Simulation summary

formula; case; functional; remark; result
Si(110) covered with hydrogen except at the reacting site; band of the Si-H stretch of SiH bonded to three Si (one mode per cell) at the reacting site before the step SiH2Cl* → SiH* + HCl(g) (at two bonded surface atoms (Ge-SiH2Cl and Ge-H)), computational cell 1.3 nm² in area; PBEsol; -; mean length of the bonds involved in the stretch 1.513 Å
α-cristobalite SiO2(101) with 4.9 single silanols per nm²; band of the antisymmetric Si-O stretch of O bonded to two Si (one mode per cell) at the reacting site after the step O-H* + SiPh(OMe)3 → O-SiPh(OMe)2* + MeOH, 1.6 nm² cell; r2SCAN+rVV10; the product may have lower forms; "mean length of the bonds involved in the stretch 1.613 Å; longitudinal Cartesian force constant between the bonded atoms 26.7 eV/Å²; contrib. of named motion to band 54 %"
Ge(110) covered with hydrogen except at the reacting site; band of the Ge-H stretch of GeH bonded to three Ge (2 modes per cell) at the reacting site after the step PH3(g) → PH2* + H* (at two bonded surface atoms (bare Ge and bare Ge)), computational cell 1.4 nm² in area; PBEsol; the product may have lower forms; mean length of the bonds involved in the stretch 1.552 Å
β-Si3N4(0001) with 6.0 NH2 and 6.0 NH per nm²; band of the antisymmetric Si-N stretch of NH bonded to two Si (one mode per cell) at the reacting site before the step N-H* + Hf(OMe)4 → N-Hf(OMe)3* + MeOH, 1.5 nm² cell; rev-vdW-DF2; -; mean length of the bonds involved in the stretch 1.718 Å
a-Al2O3 surface at a coverage of 7.2 OH/nm²; "band of the Si-O stretch of O bonded to Al and Si (mixed with the Al-O stretch of O bonded to Al and Si; one mode per cell) at the reacting site after the step O-H* + SiMe3(NMe2) → O-SiMe3* + HNMe2, computational cell 1.1 nm² in area"; PBEsol; "one small patch, and a learned potential made the glass; the product may have lower forms"; mean length of the bonds involved in the stretch 1.630 Å
AlN(10-10) passivated with one NH2 group on every outermost Al and one H atom on every outermost N; "band of the Al-N stretch of NH2 bonded to Al and Hf (mixed with the motion of the slab's own bonds; one mode per cell) at the reacting site after the step N-H* + Hf(NMe2)4 → N-Hf(NMe2)3* + HNMe2, computational cell 0.9 nm² in area"; rev-vdW-DF2; the product may have lower forms; mean length of the bonds involved in the stretch 1.884 Å
hydroxylated monoclinic HfO2(-111), with 2.3 terminal OH and 2.3 bridging OH per nm²; "band of the symmetric Mo-O stretch of O bonded to Hf and Mo (mixed with the skeletal bend at Hf bonded to seven O; one mode per cell) at the reacting site after the step O-H* + MoO2Cl2 → O-MoO2Cl* + HCl, 1.3 nm² cell"; rev-vdW-DF2; the product may have lower forms; mean length of the bonds involved in the stretch 1.769 Å
uncovered (0001) face of ruthenium; "band of the C-H stretch of CH3 bonded to Ru and Si (the 3rd highest in wavenumber of 3 such; one mode per cell) at the reacting site before the step Cl* + SiMe3* → SiMe3Cl (earlier: SiMe3Cl dissociates at its bond to Cl), computational cell 1.0 nm² in area"; PBEsol; -; mean length of the bonds involved in the stretch 1.157 Å